DFT results

When the (01-11) surface of NaCu3Sb2 (P-3m1) is calculated with r²SCAN, the WF is 4.2 eV.
When the (30-31) surface of GdNi5 (P6/mmm) is calculated with r²SCAN, the WF is 3.9 eV.
When the (110) surface of Heusler Pd2TiSn (Fm-3m) is calculated with r²SCAN, the WF is 4.4 eV.
When the (10-17) surface of Pd6Al (R-3m) is calculated with r²SCAN+rVV10, the WF is 5.0 eV.
We ran r²SCAN on the (111) surface of KMg2Au3 (Cmcm) and found that its WF is 3.1 eV.
We ran r²SCAN on the (100) surface of LaB12 (lanthanum dodecaboride) (Fm-3m) and found that its WF is 4.6 eV.
When the (10-11) surface of ThRu3Si2 (P6/mmm) is calculated with r²SCAN+rVV10, the WF is 4.4 eV.
We ran r²SCAN on the (110) surface of MoZn7 (Fm-3m) and found that its WF is 4.3 eV.
We ran r²SCAN on the (201) surface of Sc5Se2 (C2/c) and found that its WF is 3.3 eV.
We ran r²SCAN+rVV10 on the (211) surface of Ta3Ga2N (P4132) and found that its WF is 3.9 eV.
When the (01-15) surface of Ca3EuO4 (R-3m) is calculated with r²SCAN+rVV10, the WF is 2.1 eV.
We ran r²SCAN on the (100) surface of V8N (C2/m) and found that its WF is 4.6 eV.
When the (010) surface of ordered Mg1.5Cd0.5Au3 (P21/m) is calculated with r²SCAN, the WF is 4.4 eV.
When the (210) surface of ordered Hf0.5Zr2.5Si2 (P4/m) is calculated with r²SCAN, the WF is 3.8 eV.
When the (100) surface of Sc4SnO (C2/c) is calculated with r²SCAN, the WF is 4.2 eV.
We ran PBEsol on the (102) surface of Fe3AlSi2 (P4/mmm) (no spin) and found that its WF is 4.6 eV.
We ran r²SCAN on the (332) surface of Th2Hg (I4/mcm) and found that its WF is 3.5 eV.
We ran r²SCAN on the (021) surface of Zr2W3Si4 (Pnma) and found that its WF is 4.4 eV.
When the (10-11) surface of Na6PdSn2 (R-3m) is calculated with LDA, the WF is 2.8 eV.
We ran r²SCAN on the (210) surface of LaPdGa (Pnma) and found that its WF is 3.2 eV.
We ran r²SCAN on the (010) surface of TiV2C2 (Immm) and found that its WF is 4.0 eV.
When the (01-15) surface of Al2Hf5N3 (R-3m) is calculated with r²SCAN+rVV10, the WF is 3.8 eV.
We ran r²SCAN on the (301) surface of LuPt2Si (Pnma) and found that its WF is 4.3 eV.
When the (301) surface of UPt8 (I4/mmm) is calculated with r²SCAN+rVV10, the WF is 5.0 eV.